DFT results

## bare Cu(100) substrate, ordered monolayer of the thiol C4H10S (R-SH → RS* + ½ H2, R = butyl), molecules packed at 3.94 per nm², 1 to a cell
rev-vdW-DF2 results
remark: not checked against measurements; without the metal adatoms that real thiolates bind
energy of reaction per attached molecule starting from the unfunctionalised substrate and the gas (negative if downhill): -1.71 eV
reaction energy per unit area relative to the uncoated surface and gas-phase molecules (negative = favorable): -6.7 eV/nm²

## bare Ru(0001) substrate, ordered monolayer of the phosphonic acid C12H27O3P (R-PO(OH)2 → RPO3* + H2, R = dodecyl), molecules packed at 3.17 per nm², 1 to a cell
BEEF-vdW on rev-vdW-DF2 geometries results
remark: not checked against measurements
energy of reaction per attached molecule starting from the unfunctionalised substrate and the gas (negative if downhill): -2.06 eV
substrate workfunction (WF) before SAM deposition: 5.23 eV

## bare (0001)-oriented α-Al2O3 substrate, ordered monolayer of the carboxylic acid C12H24O2 (R-COOH → RCOO* + H*, R = undecyl, H* on a surface anion), molecules packed at 5.11 per nm², 1 to a cell
BEEF-vdW on rev-vdW-DF2 geometries results
remark: not checked against measurements
energy of reaction per attached molecule starting from the unfunctionalised substrate and the gas (negative if downhill): -2.48 eV

## bare monoclinic HfO2(-111), ordered monolayer of the thiol C7H8S (R-SH → RS* + H*, R = benzyl, H* on a surface anion), 2.29 molecules per nm², 1 per cell
r²SCAN+rVV10 on rev-vdW-DF2 geometries results
remark: not checked against measurements
energy of reaction per attached molecule starting from the unfunctionalised substrate and the gas (negative if downhill): -2.28 eV